Calculated properties

compound	symmetry	method	cell volume per atom [Å³/atom]
KPdFeF5	Imma	PBE+U	16.0